Crystal	Space group	Case	Method	Remark	Result
Al5As3InP2Sb	No. 25	-	PBEsol	-	volume 23.8 Å³/atom
CoCuNi2	No. 123	neutral vacancy on the Co sublattice (V_{Co}), supercell size: 32 atoms, reference: pure elements	MACE-MPA-0 (machine-learned potential)	-	defect formation energy 1.69 eV
AgGaSe4Zn2	No. 121	P substituting for Se (P_{Se}), sublattice concentration 1/16	r²SCAN+D4	doubtful: it includes the strain energy of another functional's geometry	substitution energy 1.70 eV
Ag2Mg4PdSi	No. 12	-	PBEsol	-	lattice constant a 7.903 Å; lattice constant b 4.571 Å; lattice constant c 7.994 Å; density 5.448 g/cm³; mean distance to the nearest neighbour 2.761 Å; mean distance from Si to its 14 nearest neighbours 3.022 Å
CaMg4Pt2Sr	No. 6	-	PET-OMat-S (machine-learned potential)	-	volume 24.1 Å³/atom
F3Rh	No. 227	Br substituting for F (Br_{F}), sublattice concentration 1/24	HSE06	-	lattice constant a 10.39 Å; mean distance from the doped site to its 2 nearest neighbours 2.364 Å; change in volume per atom 2.708 %
LaNi4Si	Cmmm	-	HSE12	-	density of states within about 0.4 eV of the Fermi level 0.376 states/eV per atom
CuLaNiY	No. 38	neutral Ni on the Cu site (Ni_{Cu}), 24-atom supercell	r2SCAN	-	density of states within about 0.4 eV of the Fermi level 0.789 states/eV per atom